DFT results

According to G0W0 from r²SCAN, with spin-orbit coupling where it matters, averaged at 300 K, over all directions, Al3SiCN3 [Pm, no. 6] (start: r²SCAN, carriers: electrons) has a mean electron mass by G0W0 of 0.41 mₑ.
According to G0W0 from r²SCAN, with spin-orbit coupling where it matters, averaged at 300 K, over all directions, InCd2AgSe4 [I-42m, no. 121] (start: r²SCAN, carriers: both) has a mean electron mass by G0W0 of 0.11 mₑ and a mean hole mass by G0W0 of 0.72 mₑ.
At the G0W0 from r²SCAN, with spin-orbit coupling where it matters, averaged at 300 K level, ZnBaS2 [Pnma, no. 62] (start: r²SCAN, carriers: electrons) shows a mean electron mass by G0W0 of 0.50 mₑ.
According to G0W0 from r²SCAN, with spin-orbit coupling where it matters, averaged at 300 K, over all directions, orthorhombic YF3 [Pnma] (start: r²SCAN, carriers: electrons) has a mean electron mass by G0W0 of 0.88 mₑ.